* Os<sub>2</sub>CsO<sub>6</sub> in #141, point defect H<sub>O</sub>, substituted fraction x = 1/24: MACE-MPA-0 (machine-learned potential) substitution energy 2.2 eV
* ordered ZnS<sub>0.5</sub>Se<sub>0.5</sub> in #156, point defect Cl<sub>Se</sub> (site 2 of 2), substituted fraction x = 1/8: SevenNet-0+D3(BJ) (machine-learned potential) substitution energy -0.2 eV
* MoNb<sub>2</sub>TiSi<sub>8</sub> in #21, point defect In<sub>Si</sub> (next to 1 Mo, 3 Nb, 9 Si and 1 Ti), substituted fraction x = 1/16: rev-vdW-DF2 (remark: doubtful: it includes the strain energy of another functional's geometry) substitution energy 1.6 eV
* CuPt-ordered GaAs<sub>0.5</sub>Sb<sub>0.5</sub>, point defect P<sub>As</sub>, substituted fraction x = 1/7: r2SCAN substitution energy 0.1 eV
* InGa3S4 in P3m1, I substituting for S (site 3 of 4), 1 in 16: r²SCAN+D3(BJ) substitution energy 1.7 eV
* HfTa2C3 in C2/m, N substituting for C (site 1 of 2), 1 in 15: MACE-MPA-0 (machine-learned potential) substitution energy -1.1 eV
* Ge<sub>3</sub>Sb<sub>2</sub>Se<sub>6</sub> in #8, point defect Cd<sub>Sb</sub> (site 1 of 2), substituted fraction x = 1/6: r²SCAN+rVV10 substitution energy -1.4 eV
* FeB4 in Pnnm, Co substituting for Fe, 1 in 8: MACE-MPA-0 (machine-learned potential) substitution energy 0.3 eV
* Al<sub>3</sub>CuAg in #156, point defect Li<sub>Ag</sub>, substituted fraction x = 1/6: PBEsol (remark: doubtful) substitution energy 0.0 eV
* Al<sub>2</sub>CuNi in #10, point defect Si<sub>Al</sub> (next to 6 Al, 2 Cu and 4 Ni), substituted fraction x = 1/16: PBEsol substitution energy 0.1 eV
* Ni<sub>2</sub>Sr<sub>2</sub>SiGe in #25, point defect Al<sub>Ge</sub>, substituted fraction x = 1/4: PBEsol substitution energy 0.9 eV
* 4H-SnS<sub>2</sub>, point defect O<sub>S</sub> (site 2 of 2), substituted fraction x = 1/16: PBE+D3(BJ) substitution energy -1.1 eV
* Ca3TiCBi2 in P-6m2, Ge substituting for Bi, 1 in 8: PBE substitution energy 0.4 eV
* SnSSe in #156, point defect P<sub>S</sub> (site 2 of 3), substituted fraction x = 1/12: PET-OMat-S+D3(BJ) (machine-learned potential) substitution energy 1.7 eV
* rock-salt NaF in #225, point defect Ag<sub>Na</sub>, substituted fraction x = 1/16: PET-OMat-S (machine-learned potential) substitution energy 3.6 eV
* ordered Sn<sub>0.25</sub>Si<sub>0.75</sub> in #164, point defect Ge<sub>Si</sub> (next to 4 Si), substituted fraction x = 1/24: WC (remark: doubtful: it includes the strain energy of another functional's geometry) substitution energy 0.0 eV
* Ga4TeSe3 in P3m1, S substituting for Se (site 2 of 3), 1 in 12: PET-OMAD-S+D3(BJ) (machine-learned potential) substitution energy -0.3 eV
* SnGeSb<sub>2</sub>Te<sub>5</sub> in #8, point defect Cl<sub>Te</sub> (site 2 of 5), substituted fraction x = 1/20: PBE substitution energy -1.0 eV
* ordered Ga<sub>0.5</sub>Al<sub>0.5</sub>N in #31, point defect Si<sub>Ga</sub>, substituted fraction x = 1/8: PBEsol (remark: doubtful) substitution energy 0.6 eV
* Cd2Cl3Br in P3m1, Se substituting for Br, 1 in 4: PBEsol+D3(BJ) (remark: doubtful: it includes the strain energy of another functional's geometry) substitution energy 2.8 eV
* Ni2SiO4 in Fd-3m, Sb substituting for Ni, 1 in 8: PBE substitution energy 1.4 eV
* InCu<sub>2</sub>La in #225, point defect Pd<sub>Cu</sub>, substituted fraction x = 1/16: PBEsol substitution energy -0.7 eV
* tetragonal GeO<sub>2</sub>, point defect Cl<sub>O</sub>, substituted fraction x = 1/16: PBE (remark: doubtful: it includes the strain energy of another functional's geometry) substitution energy 4.7 eV
* AgCsBr<sub>2</sub> in #11, point defect Te<sub>Br</sub> (4-fold site), substituted fraction x = 1/16: BLYP (remark: doubtful: it includes the strain energy of another functional's geometry) substitution energy 1.8 eV